Calculated properties

Formula  Symmetry  Method  Result
Ba6Pd2HBr3  C2/m, no. 12  r2SCAN+rVV10  electron occupation of the 5p subshell per barium atom 5.9; barium 5p band centre (filled states only, Fermi level at zero) -14.60 eV; electron occupation of the 4d subshell per palladium atom 9.7; palladium 4d band centre (filled states only, Fermi level at zero) -3.18 eV; electron occupation of the 1s subshell per hydrogen atom 1.6; hydrogen 1s band centre (filled states only, Fermi level at zero) -4.18 eV
TaWSi  Pnma, no. 62  r²SCAN  electron occupation of the 5d subshell per tantalum atom 4.1; tantalum 5d band centre (filled states only, Fermi level at zero) -3.14 eV; electron occupation of the 5d subshell per tungsten atom 5.2; tungsten 5d band centre (filled states only, Fermi level at zero) -3.38 eV; electron occupation of the 3p subshell per silicon atom 2.9; silicon 3p band centre (filled states only, Fermi level at zero) -4.67 eV